compound  case  functional  remark  segregation energy from its most stable site in bulk Ir (negative if bound) (most stable site) [eV]
Ru solute at the Σ9 (221)[1-10] STGB in fcc Ir  1.13 at/nm² of solute  r2SCAN meta-GGA  this method missed its lab check  -0.06